First-principles data

Formula	Space group	Theory	Remark	Result	observed
NiSiP4	P2/m, monoclinic	r²SCAN	-	shear modulus G 79 GPa; Young's modulus E 196 GPa	-
CsAgCl3	I4/mmm, tetragonal	HSE06+D3	-	calculated band gap 0.1 eV	-
Cs7GdO5	F-43m	GGA-PBE	-	largest atomic magnetic moment 6.74 Bohr magnetons; spontaneous magnetization 0.15 T; energy gain of the FM state over the most stable alternative spin configuration 0.0 meV per magnetic atom	-
ThSnBr6	P-6, hexagonal	r²SCAN+rVV10	-	ΔEf -1.5 eV per atom	-
urania	Cmc2_1, orthorhombic	r²SCAN+U	-	calculated band gap 1.0 eV	UO2 (Fm-3m): band gap = 1.87 eV (approximate value)
Cs2CrI4	P2_1/m, monoclinic	r²SCAN+rVV10	the magnetic order is undecided	total magnetic moment per atom 0.6 Bohr magnetons per atom	-
Sr2FeRuO6	C2/m, monoclinic	r²SCAN+U	-	atomic volume 12 Å3/atom	-
FeOF	Pca21	r²SCAN+U	-	total magnetic moment per atom 0.0 Bohr magnetons per atom	-